First-principles data

H-passivated Si0.5Ge0.5(100)-2×1 surface with one H atom per dimer atom, band of the antisymmetric C-H stretch of CH3 bonded to N (the lower in wavenumber of 2 such; 9 modes per cell) at the reacting site after the step Si-H* + Hf(NMe2)4 → Si-Hf(NMe2)3* + HNMe2, slab model with a cell area of 1.2 nm² by r2SCAN+rVV10 (remark: one random arrangement of the alloy; the product may have lower forms) → intensity-weighted mean harmonic frequency 2989 1/cm, anharmonic vibrational frequency in the Morse approximation 2856 1/cm, harmonic wavenumber ν̃ of the deuterated analogue (D instead of H) 2214 1/cm